Relaxed structures from a DFT study of these cases:
- an O vacancy with added Se near the interface of amorphous Al2O3 on amorphous InGaZnO4
- an O vacancy near the interface of amorphous Al2O3 on amorphous InGaZnO4

They can include metastable forms and reference structures, such as a clean host or a free molecule. Learned potentials proposed many of the starting structures, and made any amorphous part.

A periodic cell (Al52Ga20In20O157SeZn20, charge +3, net moment 1 μB), relaxed in HSE06:
270
Lattice="11 0 0 0 11 0 0 0 25.6374" pbc="T T T"
O 7.564 9.484 0.222
O 0.295 9.923 0.216
Ga 8.311 3.698 0.288
In 2.59 3.941 0.489
Zn 6.923 0.276 0.566
O 5.664 7.202 0.591
Zn 3.603 0.542 0.686
In 9.421 9.085 0.938
Ga 5.713 5.313 0.998
O 9.002 5.275 1.01
In 10.95 6.141 1.107
In 3.584 7.479 1.067
O 1.418 7.711 1.133
O 5.915 3.259 1.169
O 3.865 5.351 1.38
O 9.074 2.633 1.64
Zn 10.969 2.932 1.636
O 0.465 1 1.726
O 3.211 2.213 1.703
Zn 1.438 9.625 1.812
O 3.293 9.943 1.759
O 5.848 0.347 2.248
O 0.923 4.525 2.161
O 9.605 7.541 2.409
O 8.865 10.527 2.441
Ga 5.674 2.148 2.543
O 6.366 5.659 2.773
Zn 8.395 5.795 2.804
Ga 10.403 0.325 3.017
O 4.221 7.729 3.08
Ga 2.822 2.057 3.464
Zn 8.762 2.841 3.522
O 0.383 9.732 3.48
In 4.109 9.884 3.642
Zn 4.819 4.825 3.774
O 0.922 6.74 3.769
In 7.346 10.896 3.826
O 7.03 2.041 3.87
O 4.564 2.761 3.943
Ga 10.588 8 3.888
Ga 1.259 4.89 3.971
O 1.51 3.006 4.232
O 9.24 4.567 4.163
Zn 2.737 7.183 4.162
In 6.018 7.421 4.18
O 10.007 1.405 4.44
O 5.948 9.519 4.39
O 2.894 0.503 4.5
O 3.106 5.256 4.607
O 7.913 7.05 4.877
Zn 1.447 10.083 5.107
O 2.902 8.835 5.204
O 6.147 4.547 5.325
Ga 5.873 2.736 5.436
Zn 0.186 2.876 5.63
O 10.4 8.238 5.665
O 8.186 10.239 5.681
In 8.228 5.152 5.822
O 0.741 4.887 5.875
O 5.237 7.114 6.076
In 9.651 0.521 6.384
O 6.991 1.688 6.399
Zn 3.032 1.131 6.452
In 2.692 4.235 6.515
Zn 0.108 6.571 6.608
In 8.499 8.254 6.558
O 4.346 2.785 6.721
O 0.553 10.687 6.678
O 9.881 2.554 7.016
In 3.496 7.723 6.951
O 1.676 2.457 7.067
Zn 5.703 5.558 7.136
O 4.414 10.916 7.223
O 9.264 6.34 7.311
In 6.583 10.859 7.311
O 1.468 7.665 7.472
O 7.339 4.499 7.648
O 3.672 5.599 7.72
O 7.087 8.937 7.931
Ga 0.699 9.282 7.87
O 8.54 0.443 8.191
In 7.973 2.554 8.164
Ga 4.581 2.331 8.521
In 0.204 2.76 8.708
O 10.087 9.001 8.737
O 4.003 8.464 8.8
O 6.211 1.678 8.925
Ga 3.828 10.396 8.906
Zn 8.504 5.423 8.973
O 1.939 9.894 9.129
O 5.905 6.22 9.26
O 3.354 1.244 9.414
O 9.267 3.556 9.527
Ga 4.234 5.483 9.515
In 5.988 8.232 9.513
O 4.267 3.672 9.741
O 1.532 3.9 9.783
O 10.979 1.094 9.925
O 5.399 10.213 10.049
In 9.394 10.784 9.962
Ga 10.081 7.825 10.213
Zn 2.348 8.151 10.195
O 8.601 6.759 10.354
Zn 1.644 0.222 10.482
O 0.701 7.056 10.508
Zn 6.307 0.947 10.694
Ga 2.81 2.879 10.727
O 3.4 6.515 10.79
O 8.159 1.026 11.072
O 9.84 9.288 11.373
In 9.27 2.699 11.53
In 1.235 5.302 11.461
O 2.736 9.533 11.678
O 2.173 1.494 11.798
Zn 4.561 10.159 11.908
O 10.848 3.86 12.101
O 2.934 4.171 12.114
Zn 7.87 6.218 12.086
O 5.23 0.966 12.315
Ga 4.385 6.932 12.31
O 5.558 8.418 12.25
Se 5.616 3.945 12.536
O 8.134 4.323 12.474
O 5.803 5.734 12.466
O 10.2 1.398 13.079
Ga 1.019 1.263 13.182
O 8.204 7.796 13.246
Ga 9.777 8.866 13.152
Ga 2.183 9.07 13.389
O 0.505 8.17 13.482
O 3.19 7.372 13.552
O 0.907 5.457 13.708
Ga 6.193 1.136 13.809
Al 0.052 3.949 13.84
Ga 6.605 8.544 13.841
Zn 3.11 3.66 13.877
O 1.466 10.738 14.038
O 7.678 2.163 14.129
Al 7.996 3.928 14.18
O 1.274 2.732 14.307
O 6.521 10.334 14.366
O 9.519 9.893 14.622
Al 0.681 6.865 14.678
In 9.345 0.974 14.944
O 9.627 3.89 14.874
O 7.437 5.423 15.024
O 3.104 9.222 15.117
O 5.769 7.611 15.275
O 4.103 5.725 15.437
Al 3.607 7.503 15.401
O 5.405 1.377 15.525
O 10.176 7.149 15.539
O 3.188 3.42 15.79
Al 5.803 5.715 15.827
Al 1.976 10.416 15.767
O 1.946 6.79 15.857
Al 8.619 6.439 16.049
Al 9.859 8.902 16.062
Al 6.323 10.941 16.08
Al 1.389 2.519 16.192
Al 2.518 5.112 16.231
O 2.29 1.029 16.33
O 10.613 1.916 16.381
O 0.809 4.259 16.439
O 8.216 8.189 16.396
O 0.463 9.633 16.444
O 8.012 0.239 16.452
Al 4.682 2.704 16.488
Al 9.924 3.595 16.736
O 5.821 4.052 16.661
O 5.54 9.669 16.909
Al 6.542 8.16 16.997
O 8.149 2.809 17.245
O 8.973 5.127 17.191
O 3.958 7.651 17.346
O 6.694 6.328 17.356
Al 7.325 4.326 17.597
O 2.728 10.157 17.687
Al 8 1.208 17.924
Al 4.173 9.276 17.923
O 4.294 1.963 17.999
O 2.666 5.199 17.974
Al 2.654 1.03 18.213
O 1.577 2.537 18.151
Al 0.977 9.565 18.161
Al 2.77 6.878 18.43
O 6.493 0.545 18.597
O 10.343 3.482 18.561
Al 1.182 4.323 18.58
O 1.41 7.943 18.639
O 10.219 9.08 18.649
Al 10.96 1.811 18.843
O 6.78 8.436 18.761
O 0.905 0.199 18.904
O 9.403 0.862 18.889
O 0.141 5.745 18.875
Al 7.247 6.735 19.194
O 7.487 4.721 19.32
Al 9.498 5.03 19.255
Al 10.717 7.416 19.325
O 8.975 6.798 19.371
Al 5.135 1.482 19.519
O 4.585 9.32 19.67
Al 9.527 10.3 19.718
Al 6.408 9.919 19.828
O 3.392 0.816 19.918
O 3.505 6.761 20.025
O 1.881 4.274 20.353
O 5.983 6.359 20.378
O 6.019 2.785 20.459
O 8.019 10.173 20.515
O 0.509 1.898 20.566
Al 1.006 0.173 20.803
Al 6.174 4.597 20.798
Al 4.902 7.739 20.801
O 5.645 0.334 20.889
O 2.063 9.725 20.86
O 9.819 4.684 20.971
O 0.127 7.437 21.046
Al 3.763 10.385 20.997
Al 2.98 5.468 21.085
O 10.46 10.38 21.156
Al 1.363 3.04 21.506
O 6.258 8.769 21.479
O 4.404 4.553 21.645
Al 6.641 1.662 21.818
Al 0.11 5.755 21.847
Al 1.682 8.152 21.787
O 3.661 8.336 22.018
O 8.296 2.347 22.238
O 1.886 6.298 22.192
Al 7.636 9.629 22.153
O 7.216 4.848 22.297
Al 8.895 4.193 22.401
O 2.724 2.452 22.524
O 1.048 0.417 22.608
O 0.515 4.013 22.665
O 3.901 10.952 22.761
Al 4.172 3.362 22.924
Al 10.642 10.225 22.927
O 7.051 0.123 23.026
O 9.087 9.075 23.025
O 5.635 2.391 23.125
O 9.814 5.906 23.113
Al 2.514 0.86 23.336
O 0.796 8.831 23.288
O 5.067 6.502 23.541
Al 4.18 7.965 23.638
Al 6.599 5.778 23.675
Al 9.309 7.441 23.746
Al 5.389 10.874 23.712
Al 8.733 1.716 23.845
O 10.025 0.542 24.213
O 9.356 3.517 24.197
O 7.611 7.163 24.199
O 5.394 9.174 24.238
Al 0.126 3.961 24.338
O 4.088 3.502 24.693
O 2.881 8.091 24.799
O 2.196 0.568 25.002
Al 5.745 2.685 25.001
Al 1.083 8.39 25.005
O 6.687 4.611 25.055
O 5.212 0.848 25.202
O 7.531 1.978 25.155
O 1.048 5.164 25.212
O 10.309 7.656 25.206
Al 6.566 8.232 25.165
O 0.632 2.614 25.367
Al 0.482 0.774 25.491

A periodic cell (Al52Ga20In20O157SeZn20, charge +3, net moment 1 μB), relaxed in HSE06:
270
Lattice="11 0 0 0 11 0 0 0 25.6374" pbc="T T T"
O 7.569 9.476 0.228
O 0.249 9.913 0.242
Ga 8.308 3.751 0.291
In 2.598 3.95 0.502
O 5.675 7.203 0.619
Zn 6.936 0.242 0.694
Zn 3.548 0.544 0.678
Ga 5.694 5.322 1.04
In 9.394 9.081 1.034
O 8.996 5.321 1.06
In 10.956 6.141 1.13
In 3.576 7.519 1.08
O 1.395 7.719 1.135
O 5.849 3.248 1.165
O 3.845 5.391 1.335
O 9.084 2.675 1.608
Zn 10.988 2.9 1.609
O 0.398 0.969 1.737
O 3.076 2.197 1.675
O 3.286 9.891 1.702
Zn 1.418 9.645 1.832
O 0.91 4.486 2.177
O 5.796 0.305 2.372
Ga 5.741 2.133 2.543
O 9.598 7.554 2.516
O 8.742 10.608 2.454
O 6.379 5.617 2.835
Zn 8.427 5.814 2.879
Ga 10.308 0.333 3.042
O 4.278 7.741 3.078
Ga 2.821 2.029 3.463
Zn 8.803 2.901 3.483
O 0.321 9.743 3.477
In 4.201 9.919 3.562
O 0.99 6.735 3.714
O 7.101 2.132 3.808
O 4.567 2.724 3.877
Zn 4.931 4.741 3.885
Ga 1.283 4.9 3.953
Ga 10.668 7.99 3.953
In 7.322 10.944 4.088
O 9.311 4.575 4.234
Zn 2.822 7.137 4.185
In 6.017 7.376 4.243
O 2.892 0.452 4.412
O 1.618 3.041 4.363
O 10.061 1.472 4.471
O 5.965 9.436 4.491
O 3.161 5.22 4.552
O 7.878 6.947 5.011
Zn 1.473 10.159 5.008
O 2.862 8.839 5.093
Ga 5.765 2.495 5.416
O 6.155 4.311 5.466
O 8.647 10.079 5.501
Zn 0.084 2.951 5.616
O 10.599 8.157 5.761
O 6.631 0.987 5.938
O 0.792 4.918 5.887
In 8.265 5.049 5.915
O 5.048 6.886 6.076
In 2.728 4.051 6.299
In 9.705 0.547 6.432
O 4.181 2.418 6.552
In 8.611 8.245 6.555
Zn 0.248 6.557 6.714
O 0.727 10.743 6.711
Zn 2.793 0.938 6.751
In 3.77 8.255 6.861
O 9.731 2.605 7.04
O 1.507 2.516 7.122
Zn 5.667 5.391 7.191
O 4.206 10.38 7.164
O 9.35 6.337 7.374
O 1.684 7.686 7.633
In 6.366 10.813 7.557
O 7.415 4.418 7.729
O 3.951 4.587 7.944
O 7.061 8.862 7.857
Ga 0.757 9.289 7.856
O 8.406 0.444 8.135
Ga 4.348 2.603 8.463
In 8.039 2.555 8.466
O 6.038 1.827 8.66
In 0.186 3.03 8.693
O 10.101 9.102 8.688
O 4.121 8.329 8.94
O 3.245 1.118 8.956
Zn 8.498 5.516 8.987
Ga 3.805 10.254 9
O 5.865 6.081 9.208
O 1.924 9.797 9.287
O 9.371 3.791 9.628
In 6.187 8.086 9.554
O 10.861 1.234 9.712
Ga 4.304 5.248 9.689
Zn 2.242 7.754 9.707
O 1.532 3.988 9.941
O 5.512 10.328 9.885
In 9.34 10.897 9.938
Zn 1.6 0.56 10.016
O 4.29 3.422 10.196
O 8.348 7.05 10.245
Ga 9.976 7.956 10.175
Zn 6.122 1.236 10.529
O 0.497 7.01 10.454
O 8.051 1.448 10.632
O 3.31 6.394 10.725
Ga 2.697 3.054 11.101
O 9.748 9.412 11.357
In 9.271 2.784 11.621
In 1.002 5.342 11.576
O 2.13 1.409 11.65
O 3.181 9.068 11.813
Zn 4.745 10.214 11.839
Ga 4.24 7.362 12.047
Zn 7.864 6.393 12.062
O 5.771 8.497 12.094
O 5.241 1.023 12.218
O 5.839 5.976 12.162
O 10.935 3.663 12.292
O 2.63 4.267 12.45
O 8.219 4.512 12.48
Se 5.717 4.249 12.558
O 10.096 1.127 12.905
Ga 0.953 1.262 13.063
Ga 9.802 9.03 13.178
O 8.282 7.887 13.277
Ga 2.187 9.118 13.342
O 0.524 8.255 13.475
O 3.389 7.014 13.587
Ga 6.154 1.19 13.745
O 0.497 5.623 13.663
Zn 3.659 4.966 13.811
Ga 6.641 8.561 13.82
O 7.631 2.248 13.942
O 1.575 10.769 13.937
Al 0.148 3.963 14.082
Al 8.013 4.007 14.155
O 1.105 2.518 14.349
O 6.463 10.364 14.292
Al 0.611 6.963 14.718
O 9.555 9.967 14.706
In 9.382 1.079 14.917
O 9.565 3.68 14.901
O 7.509 5.503 15.022
O 3.102 9.138 15.018
O 5.773 7.616 15.249
Al 3.652 7.465 15.401
O 5.385 1.42 15.452
O 4.162 5.685 15.574
O 10.204 7.242 15.7
Al 2.039 10.421 15.696
O 3.131 3.446 15.808
Al 5.891 5.725 15.849
O 1.977 6.716 15.759
Al 6.284 10.971 16.007
Al 1.462 2.5 16.114
O 0.72 4.249 16.124
Al 8.633 6.509 16.13
Al 9.868 8.989 16.192
O 2.353 1.008 16.316
Al 2.427 5.039 16.259
O 7.96 0.323 16.368
Al 4.636 2.746 16.429
O 8.192 8.266 16.393
O 0.55 9.648 16.382
O 10.632 1.86 16.531
O 5.881 4.043 16.617
Al 9.923 3.566 16.749
O 5.527 9.691 16.867
Al 6.54 8.199 16.986
O 8.982 5.118 17.188
O 8.175 2.799 17.301
O 6.731 6.362 17.348
O 3.949 7.641 17.342
Al 7.344 4.298 17.615
O 2.778 10.142 17.648
Al 7.987 1.182 17.906
Al 4.203 9.265 17.935
O 4.343 1.98 17.96
O 2.55 5.198 17.983
O 1.608 2.585 18.085
Al 1.038 9.58 18.093
Al 2.692 1.054 18.171
Al 2.758 6.868 18.442
O 10.201 9.093 18.496
O 6.502 0.52 18.608
O 10.388 3.506 18.555
O 1.405 7.954 18.609
Al 10.962 1.776 18.684
O 0.942 0.197 18.838
O 9.402 0.822 18.846
Al 1.181 4.284 18.751
O 6.746 8.446 18.753
O 0.15 5.742 18.912
Al 9.492 5.047 19.247
Al 7.237 6.748 19.197
O 7.487 4.746 19.321
O 8.975 6.83 19.319
Al 10.726 7.429 19.291
Al 5.156 1.497 19.497
O 4.575 9.317 19.682
Al 9.519 10.269 19.671
Al 6.402 9.922 19.84
O 3.411 0.845 19.876
O 3.491 6.732 20.029
O 1.895 4.243 20.424
O 5.974 6.363 20.381
O 0.517 1.903 20.462
O 6.028 2.791 20.464
O 8.027 10.145 20.507
Al 1.003 0.183 20.742
Al 6.166 4.603 20.826
Al 4.883 7.738 20.818
O 5.631 0.339 20.882
O 2.09 9.755 20.86
O 9.788 4.714 20.965
O 0.131 7.47 21.016
Al 3.781 10.44 20.984
Al 2.974 5.468 21.14
O 10.485 10.333 21.087
Al 1.314 2.982 21.535
O 6.242 8.772 21.475
O 4.402 4.546 21.671
Al 6.635 1.656 21.835
Al 0.079 5.782 21.843
Al 1.679 8.176 21.797
O 3.634 8.29 22.034
O 1.842 6.296 22.204
Al 7.625 9.622 22.156
O 8.288 2.347 22.26
O 7.208 4.848 22.318
Al 8.896 4.199 22.416
O 1.011 0.467 22.546
O 2.703 2.442 22.539
O 0.44 3.977 22.657
O 3.896 10.952 22.765
Al 4.161 3.339 22.941
Al 10.625 10.237 22.887
O 7.028 0.111 23.019
O 9.087 9.078 23.003
O 5.621 2.362 23.141
O 9.799 5.936 23.106
Al 2.48 0.835 23.327
O 0.787 8.862 23.289
O 5.053 6.487 23.557
Al 6.591 5.776 23.704
Al 4.162 7.949 23.659
Al 5.38 10.867 23.747
Al 9.294 7.46 23.77
Al 8.711 1.718 23.877
O 10.009 0.533 24.187
O 9.329 3.538 24.217
O 7.594 7.177 24.194
O 5.379 9.16 24.249
Al 0.114 3.928 24.348
O 4.08 3.476 24.701
O 2.851 8.085 24.799
O 2.146 0.506 24.979
Al 5.731 2.646 25.03
Al 1.053 8.406 25.021
O 6.699 4.63 25.096
O 7.512 1.966 25.185
O 1.026 5.129 25.227
O 10.283 7.662 25.233
Al 6.561 8.232 25.184
O 5.21 0.817 25.254
O 0.604 2.567 25.345
Al 0.439 0.742 25.497

A periodic cell (Al52Ga20In20O157SeZn20, charge +2), relaxed in HSE06:
270
Lattice="11 0 0 0 11 0 0 0 25.6374" pbc="T T T"
O 7.569 9.479 0.219
O 0.255 9.915 0.232
Ga 8.3 3.755 0.29
In 2.591 3.955 0.487
O 5.678 7.201 0.61
Zn 6.932 0.246 0.68
Zn 3.554 0.544 0.676
Ga 5.688 5.322 1.041
In 9.396 9.087 1.028
O 8.985 5.322 1.063
In 10.948 6.143 1.137
In 3.576 7.525 1.068
O 1.39 7.718 1.123
O 5.85 3.249 1.16
O 3.837 5.397 1.31
O 3.08 2.211 1.65
O 9.08 2.676 1.599
Zn 10.984 2.9 1.601
O 3.311 9.855 1.65
O 0.4 0.973 1.725
Zn 1.436 9.646 1.821
O 0.909 4.482 2.173
O 5.802 0.314 2.349
Ga 5.757 2.138 2.547
O 9.604 7.55 2.5
O 8.76 10.603 2.451
O 6.371 5.604 2.833
Zn 8.414 5.815 2.891
Ga 10.328 0.324 3.042
O 4.282 7.718 3.067
Ga 2.825 2.032 3.438
Zn 8.814 2.891 3.483
O 0.344 9.741 3.465
In 4.218 9.905 3.528
O 0.997 6.729 3.699
O 7.112 2.123 3.81
O 4.572 2.719 3.876
Zn 4.942 4.733 3.903
Ga 10.679 7.992 3.932
Ga 1.294 4.891 3.951
In 7.334 10.946 4.086
O 9.302 4.571 4.232
Zn 2.823 7.14 4.19
O 2.898 0.42 4.284
In 5.997 7.368 4.27
O 1.628 3.03 4.359
O 5.989 9.427 4.441
O 10.071 1.469 4.463
O 3.169 5.218 4.554
O 7.859 6.923 5.012
Zn 1.521 10.177 4.998
O 2.902 8.849 5.068
Ga 5.738 2.479 5.439
O 6.152 4.293 5.483
O 8.64 10.084 5.509
Zn 0.091 2.951 5.624
O 10.556 8.142 5.725
O 6.605 0.968 5.932
O 0.795 4.905 5.868
In 8.269 5.033 5.926
O 5.036 6.895 6.109
In 2.738 4.051 6.309
In 9.728 0.536 6.431
O 4.168 2.408 6.581
In 8.603 8.235 6.552
Zn 0.253 6.558 6.684
O 0.748 10.737 6.695
Zn 2.748 0.937 6.905
In 3.699 8.228 6.897
O 9.742 2.592 7.041
O 1.506 2.528 7.137
Zn 5.682 5.403 7.212
O 4.197 10.377 7.165
O 9.357 6.321 7.361
O 1.672 7.689 7.502
In 6.376 10.796 7.56
O 7.417 4.417 7.747
Ga 0.774 9.255 7.843
O 3.967 4.599 7.942
O 7.059 8.839 7.857
O 8.423 0.434 8.126
In 8.06 2.549 8.48
Ga 4.383 2.616 8.499
O 6.06 1.816 8.677
In 0.222 3.029 8.727
O 10.113 9.086 8.675
O 3.274 1.129 8.986
Zn 8.521 5.517 8.994
O 4.09 8.344 8.971
Ga 3.828 10.263 9
O 1.919 9.844 9.221
O 5.874 6.086 9.258
O 9.413 3.792 9.61
In 6.146 8.097 9.566
O 10.927 1.225 9.738
Ga 4.283 5.271 9.685
O 1.577 4.055 9.922
O 5.558 10.298 9.872
In 9.383 10.905 9.92
Zn 1.66 0.526 10.137
O 4.322 3.458 10.213
Ga 9.993 7.956 10.181
Zn 2.344 8.057 10.177
O 8.39 7.015 10.269
O 0.564 7.105 10.525
Zn 6.165 1.198 10.55
O 8.095 1.465 10.608
O 3.381 6.423 10.784
Ga 2.713 3.142 11.126
O 9.735 9.424 11.341
In 9.332 2.794 11.613
In 1.014 5.39 11.591
O 2.198 1.489 11.693
O 2.942 9.375 11.66
Zn 4.691 10.113 11.817
Zn 7.907 6.303 12.09
O 5.674 8.377 12.12
O 5.298 0.894 12.218
O 0.067 3.603 12.237
Ga 4.394 6.957 12.238
O 2.676 4.404 12.445
O 5.853 5.788 12.432
O 8.479 4.53 12.489
O 10.151 1.145 12.901
Se 5.737 4.028 12.914
Ga 0.996 1.285 13.077
O 8.272 7.88 13.242
Ga 9.803 9.026 13.154
Ga 2.251 9.095 13.34
O 3.242 7.357 13.535
O 0.514 8.284 13.475
Ga 6.222 1.113 13.727
O 0.424 5.624 13.662
Ga 6.635 8.524 13.803
O 7.717 2.142 13.933
O 1.564 10.775 13.947
Al 0.093 3.952 14.016
Zn 3.643 4.183 14.02
Al 7.963 3.988 14.085
O 6.489 10.313 14.313
O 1.145 2.576 14.36
Al 0.59 6.98 14.687
O 9.521 9.968 14.675
In 9.385 1.073 14.898
O 9.545 3.672 14.895
O 7.521 5.504 15.027
O 3.108 9.213 15.108
O 5.755 7.604 15.234
O 5.421 1.4 15.445
O 4.104 5.706 15.425
Al 3.602 7.497 15.365
O 10.191 7.262 15.684
Al 1.989 10.45 15.686
O 3.164 3.438 15.797
Al 5.847 5.716 15.77
O 1.937 6.756 15.757
Al 6.308 10.941 16.012
Al 1.408 2.503 16.144
Al 8.632 6.506 16.096
O 0.738 4.257 16.186
Al 2.42 5.09 16.226
Al 9.834 9.001 16.154
O 2.328 1.026 16.33
O 7.979 0.302 16.394
Al 4.677 2.708 16.442
O 8.171 8.256 16.392
O 0.499 9.69 16.401
O 10.617 1.87 16.526
O 5.835 4.059 16.612
Al 9.889 3.573 16.734
O 5.526 9.683 16.876
Al 6.511 8.169 16.977
O 8.979 5.138 17.191
O 8.137 2.824 17.291
O 6.688 6.338 17.335
O 3.937 7.639 17.328
Al 7.315 4.348 17.582
O 2.752 10.167 17.699
Al 7.976 1.204 17.904
Al 4.176 9.27 17.91
O 4.329 1.97 17.966
O 2.564 5.209 17.956
O 1.598 2.587 18.099
Al 1.01 9.592 18.105
Al 2.672 1.049 18.184
Al 2.745 6.88 18.426
O 10.369 3.513 18.546
O 10.193 9.102 18.54
O 6.492 0.529 18.606
O 1.391 7.961 18.601
Al 10.944 1.794 18.709
Al 1.171 4.303 18.705
O 6.733 8.433 18.747
O 0.909 0.211 18.858
O 9.381 0.852 18.865
O 0.141 5.754 18.904
Al 9.481 5.051 19.232
Al 7.222 6.741 19.186
O 7.469 4.75 19.308
O 8.961 6.828 19.326
Al 10.708 7.439 19.29
Al 5.144 1.494 19.502
O 4.563 9.322 19.667
Al 9.508 10.293 19.679
Al 6.39 9.92 19.821
O 3.393 0.858 19.895
O 3.48 6.742 20.015
O 1.885 4.257 20.396
O 5.961 6.364 20.377
O 0.499 1.915 20.481
O 6.02 2.79 20.462
O 8.01 10.147 20.499
Al 0.987 0.194 20.755
Al 6.159 4.604 20.81
Al 4.874 7.745 20.798
O 5.621 0.336 20.879
O 2.071 9.759 20.86
O 9.78 4.714 20.955
O 0.118 7.474 21.015
Al 3.767 10.436 20.978
Al 2.966 5.474 21.119
O 10.462 10.359 21.105
Al 1.317 3.006 21.52
O 6.231 8.772 21.468
O 4.391 4.548 21.655
Al 6.628 1.654 21.829
Al 0.071 5.785 21.831
Al 1.668 8.179 21.791
O 3.628 8.299 22.021
Al 7.613 9.622 22.145
O 1.838 6.301 22.189
O 8.281 2.348 22.254
O 7.198 4.849 22.308
Al 8.885 4.203 22.405
O 2.698 2.45 22.529
O 1.008 0.463 22.559
O 0.446 3.994 22.65
O 3.887 10.954 22.761
Al 4.158 3.345 22.928
Al 10.615 10.239 22.895
O 7.018 0.111 23.012
O 9.073 9.08 23
O 5.617 2.369 23.132
O 9.79 5.939 23.097
Al 2.478 0.845 23.324
O 0.773 8.858 23.285
O 5.043 6.483 23.547
Al 4.156 7.947 23.645
Al 6.582 5.776 23.696
Al 5.372 10.864 23.738
Al 9.287 7.462 23.763
Al 8.71 1.726 23.872
O 10 0.536 24.189
O 9.324 3.544 24.206
O 7.587 7.175 24.185
O 5.373 9.157 24.242
Al 0.106 3.938 24.338
O 4.076 3.482 24.687
O 2.843 8.075 24.78
O 2.149 0.52 24.978
Al 5.726 2.651 25.021
Al 1.047 8.4 25.015
O 6.692 4.629 25.087
O 5.207 0.821 25.238
O 7.508 1.97 25.176
O 1.012 5.137 25.223
O 10.274 7.664 25.227
Al 6.559 8.234 25.178
O 0.595 2.573 25.331
Al 0.441 0.747 25.491
